Computed values

At the HSE06 ΔSCF on r²SCAN+rVV10 geometries level, a surface In atom (bonded to 5 O, and to O of the adsorbate; 1.6 Å below the adsorbate-free surface's top heavy atom) beside reacted acetylacetone (enol) (split into C5H7O2 (on In) and H (on O)) on bixbyite In2O3(111) fluorinated to 3.4 bridge-bonded F atoms nm⁻² (adsorbed at a surface density of 0.56 × 10¹⁴ per cm²) (remark: its lab check passed, but had no case like this; other products may be lower) shows a ΔEB(In 3d5/2) relative to the substrate line of 0.20 eV.